| compound | symmetry | theory | lowest ω_opt(Γ) (< 0 if imaginary) [cm⁻¹] | one-third of the trace of the high-frequency dielectric tensor | isotropically averaged refractive index n(λ → ∞) |
|---|---|---|---|---|---|
| Mg3P2 | P-3m1, trigonal | DFT (PBEsol) | 161.3 | 9.355 | 3.059 |